hydrogen-passivated Si(111) surface with one H per outermost Si atom, N atom (in F2N; bonded to 2 F, and to Si of the surface) of reacted NF3 (split into F2N (on Si) and F (on Si)), adsorbate coverage of 0.87 per nm² by r2SCAN+rVV10 (remark: other products may be lower) => bond length N-F 1.42 Å, bond length N-Si (to the surface) 1.86 Å, height above the adsorbate-free surface's top heavy atom 1.8 Å
bare Rh(111), N atom (bonded to 3 F, and to Rh of the surface) of intact adsorbed NF3, coverage 1.01 per nm² by r2SCAN+rVV10 (remark: at best metastable, as a reacted form is lower) => bond length N-F 1.41 Å, bond length N-Rh (to the surface) 1.98 Å, height above the adsorbate-free surface's top heavy atom 2.2 Å
α-quartz silica, complex formed by N at the O position and the F interstitial, charge state 0, C1 symmetry by DFT (r2SCAN) => bond length N-F (at the defect) 1.439 Å, net spin moment 0 μB